DFT results

Crystal, Case, Theory, Remark, Segregation energy from a substitutional site in bulk Cu (negative if bound) (most stable site) [eV]
indium at the Σ9 (221)[1-10] symmetric tilt grain boundary in fcc copper, 1 solute atom per 0.77 nm², PBEsol, the same calculation in r2SCAN missed its lab check, -0.36